Simulation summary

| formula | symmetry | system | functional | remark | result |
|---|---|---|---|---|---|
| the aqueous cleavage of the Si-O bond of Si(OH)3-OGe(OH)3 (a cluster model of SiGe's oxide) by water (helped by NH3) | - | 3 further explicit waters, etchant at 1 mol/L, associative path | ωB97M-V/SMD//B3LYP-D4 | this method missed its lab check; the change with temperature is unreliable | effective activation Gibbs energy at 80 °C (maximum rise above the lowest preceding minimum, reactants included) 66.6 kJ/mol; base-10 logarithm of the per-bond Eyring rate in s⁻¹ at 80 °C and an etchant concentration of 1 mol L⁻¹ 3.0 |
| amorphous Ga-Zn oxide (Ga:Zn = 1:5) | - | O atom (bonded to 2 Ga and 1 Zn; 2.78 Å from the defect) at an O vacancy holding one H (charge +1; as H on metal; the missing O was bonded to 1 Ga and 3 Zn; nearest metals Ga at 1.8 Å, Zn at 2.1 Å, Zn at 2.6 Å, Zn at 2.8 Å and Ga at 3.2 Å) | LAK on r2SCAN geometries | such values missed their lab check; a learned potential made the glass | ¹⁷O quadrupole coupling C_Q (eQV_zz/h) 5.24 MHz |
| W(110), with half a layer of O in threefold hollows (2×1) | - | reaction Ti(NMe2)4 → Ti(NMe2)3* + NMe2* (dissociative adsorption), 1.13 nm² cell | RPBE//r2SCAN+rVV10 | not checked against measurements | precursor-state adsorption energy before reaction (negative = bound) 1.82 eV; energy of the product relative to the separated reactants 0.85 eV; product energy referenced to the separated reactants, at the energetically preferred site found 0.57 eV |
| bare InAs(110) surface | - | reaction GeH4(g) → GeH3* + H* (dissociative adsorption; GeH3 goes to the In atom and H to the As atom) at two bonded surface atoms (bare In and bare As), 1.57 nm² supercell | r2SCAN+rVV10 | this method missed its lab check on barriers | Ea from the adsorbed state 1.28 eV; ΔE‡ measured from the infinitely separated reactants 0.94 eV; Ea,rev 1.09 eV; overall activation energy, largest rise from any state to a later one 1.28 eV |
| distorted form of the adsorbate-free c-TaN(100) surface | - | surface Ta atom (bonded to 5 N, and to 2 F and W of the adsorbate; level with the adsorbate-free surface's top heavy atom) beside intact adsorbed WF6, coverage = 0.65/nm2 | r2SCAN on r2SCAN+rVV10 geometries | the thin slab distorts; the surface is metastable, as it has a lower form; a lower magnetic state wasn't used; a bond of the surface opens | Bader atomic charge q(Ta) in the electronic ground state 2.14 e; Bader charge on Ta in the core-hole state, including the charge of the hole 1.73 e |
| polar orthorhombic Hf0.5Zr0.5O2 (space group 29) with a cation-site Sn fraction of 6.25% | - | 0% biaxially strained (001) film, disorder represented by a single Hf15Zr15Sn2O64 SQS, concerted polarization flip, polar and spacer layers exchanging roles | r2SCAN+rVV10 | this method missed its lab check; real films switch at far lower fields | intrinsic coercive field from max. dE/dP along the path, forward switching 13.5 MV/cm; backward-switching intrinsic Ec, from the steepest gradient of the energy–polarization path 13.3 MV/cm |
| an O dangling bond (backed by two Hf) near the interface of amorphous HfO2 on monolayer WS2 | - | 1.2 Å into the amorphous HfO2 from interface 2 | TASK | one site in one model; shallow levels aren't counted | stable net charge for a Fermi energy anywhere between the band edges of the WS2 monolayer -1 e |
| clean Ge(001)-2x1 | - | reaction H2Se(g) → SeH* + H* (dissociative adsorption) at the two atoms of one dimer (bare Ge and bare Ge), 2.56 nm² supercell | transition-state theory on rev-vdW-DF2//r2SCAN+rVV10 | r2SCAN+rVV10 missed its lab check on barriers | log₁₀ of the first-order rate constant for reaction from the adsorbed state, in s⁻¹, at 300 °C 10.7; log₁₀ of the first-order rate constant for reaction from the adsorbed state, in s⁻¹, at 400 °C 10.9; log₁₀ of the first-order rate constant for reaction from the adsorbed state, in s⁻¹, at 500 °C 11.1 |
| titanium nitride | #225 | ordered alloy formed by replacing 1 out of every 8 N atoms with P, neutral Ti8N7P cell of symmetry Fm-3m, in tension along [100], other stresses relaxed | r2SCAN meta-GGA | - | min. Ti-N distance at max. stress (neighbors defined at zero strain) 1.97 angstrom; largest separation of initially neighbouring titanium and nitrogen atoms at the highest stress reached 2.50 angstrom; min. Ti-P distance at max. stress (neighbors defined at zero strain) 2.27 angstrom; largest separation of initially neighbouring titanium and phosphorus atoms at the highest stress reached 2.67 angstrom |
| amorphous In-Ga-Zn oxide (In:Ga:Zn = 3:1:1) | - | H atom (neighbours Zn at 1.76 Å (which has 3 O), Zn at 1.79 Å (4 O); nearest O at 2.83 and 2.84 Å) at an O vacancy holding one H (charge +1; as H on metal; the missing O was bonded to 2 In and 2 Zn; nearest metals Zn at 1.7 Å, Zn at 1.8 Å, In at 2.5 Å, In at 2.7 Å and Zn at 3.6 Å) | HSE06 on r2SCAN geometries | such values missed their lab check, which had only other elements; a learned potential made the glass | ²H NMR quadrupolar coupling parameter C_Q 0.052 MHz; η (EFG) 0.31 |
| a-HfO2 with OH coverage of 6.7 nm⁻² | - | C atom (in C2H5Zn; bonded to 2 H, C and Zn) of the adsorbed product of the step O-H* + ZnEt2 → O-ZnEt* + C2H6, coverage = 0.84/nm2 | PBEsol ΔSCF on r2SCAN+rVV10 geometries | not checked against measurements; one small patch, and a learned potential made the glass; the product may have lower forms | C 1s chemical shift relative to C bonded to 2 H, C and Zn in gas-phase Zn(C2H5)2 -1.16 eV |
| vitreous La2Hf2O7 | - | reaction Hf-O + HF → Hf-F + H-O of one molecule with one Hf-O bond, one site chosen for a low-lying TS, bond length 2.03 Å, attacked Hf neighbors: 6 O, leaving O neighbors: 1 Hf + 3 La, angles to the bond: 87°, 95°, 96° | PBE0-D3(BJ) on r2SCAN+rVV10 geometries | a learned potential made the glass; the molecule falls apart with no barrier; the attacked bond doesn't fully break | calculated Γ-point band gap of the product supercell 6.10 eV |